rhombohedral CaHf2TiN4 in R-3m, no. 166
functional: r2SCAN
E_f: -1.85 eV per atom